Calculated properties

formula	symmetry	system	theory	remark	result
Y6RhTe2	P31m	neutral Rh interstitial, 27-atom cell, from the pure elements	DFT-r2SCAN	-	E_form 0.04 eV
cubic NiSn2	No. 225	neutral Ni vacancy defect (Vac(Ni)), 24-atom cell	DFT-PBEsol	doubtful	average DOS within approximately ±0.4 eV of the Fermi level 0.390 states/eV per atom
trigonal Al2Co8NbTi	No. 156	-	BEEF-vdW	-	average DOS within approximately ±0.4 eV of the Fermi level 1.252 states/eV per atom; spin polarization P close to the Fermi level -31.59 %; largest local magnetic moment (spin contribution) 1.331 Bohr magnetons
tetragonal CFe4Ga2Mn2	No. 123	Pb dopant on a Ga site (Pb(Ga)), 25% Pb	DFT-HSE06	-	average DOS within approximately ±0.4 eV of the Fermi level 0.272 states/eV per atom; spin polarization P close to the Fermi level -29.11 %; total spin moment per cell 38.26 Bohr magnetons; largest local magnetic moment (spin contribution) 3.670 Bohr magnetons
orthorhombic IrSiTa	No. 62	-	HSEsol	-	average DOS within approximately ±0.4 eV of the Fermi level 0.172 states/eV per atom
CaSb2F12	P-1	sheet, 1 layer	r²SCAN+D3(BJ)	-	VBM depth below vacuum 11.32 eV
tetragonal AuCu2S4Sb	No. 121	Cd dopant on an Au site (Cd(Au)), 1 in 4	DFT-r2SCAN	-	a-axis length 5.549 angstrom; lattice parameter c 10.88 angstrom; avg. dopant–NN distance (4 neighbors) 2.550 angstrom; relative change in mean atomic volume 1.501 %
(010) orthorhombic strontium zirconium selenide surface	No. 62	7.9 Å film	DFT-HSE06	-	VBM depth below vacuum 5.87 eV